| Formula | System | Functional | Smallest distance between an tantalum atom and any iridium atom [Å] | net atomic charge of the Ta solute from Bader analysis [e] | Segregation-induced normal expansion of the grain boundary, relative to the undecorated boundary [Å] |
|---|---|---|---|---|---|
| Ta solute at the fcc Ir Σ5 (001) twist boundary | replacing Ir, 2.71 solute atoms per nm² | DFT-r2SCAN | 2.65 | 1.78 | 0.03 |